Simulation summary

Q: What does ωB97M-V/SMD//B3LYP-D4 give for wet-chemical Si-H bond oxidation by aqueous H2O2 in a Si(SiH3)3-H cluster representing silicon (1 further explicit water, etchant at 1 mol/L, an alternative to the lowest path found, one-step oxidation) (remark: this method missed its lab check; a closed shell was kept, though an open one is lower; probably too high, as this functional overestimates saddles with a long O-O bond)?
A: The Gibbs energy barrier at 25 °C (largest rise from the reactants or any minimum reached first) is 184.5 kJ/mol.

Q: What does LC-ωPBE-D3(BJ)/SMD//B3LYP-D4 give for the aqueous cleavage of the Si-Si bond of SiH2(OH)-SiH3 (a cluster model of silicon) by OH⁻ with N(CH3)4⁺ (3 further explicit waters, etchant at 1 mol/L, its parts already together, associative path) (remark: this method missed its lab check)?
A: The Gibbs energy barrier at 25 °C (largest rise from the reactants or any minimum reached first) is 56.4 kJ/mol and the log10 of the Eyring rate per bond in s⁻¹ (25 °C, 1 mol/L of preassociated etchant) is 2.9.